Simulation summary

Within PBEsol, YGeBi (001) (Cmcm) (film 6.2 angstroms in thickness) is found to have a vacuum work function of 4.12 eV.
Rh2Pt (101) (I4/mmm) (film 10.5 angstroms in thickness) was studied in rev-vdW-DF2, where its vacuum work function equals 5.17 eV.
VW2GeSi5 (110) (I4mm) (film 4.5 angstroms in thickness) was studied in LDA, where its vacuum work function equals 4.59 eV.
SrMn2C2 (100) (I4/mmm) (film 3.5 angstroms in thickness) was studied in optB88-vdW, where its vacuum work function equals 3.81 eV.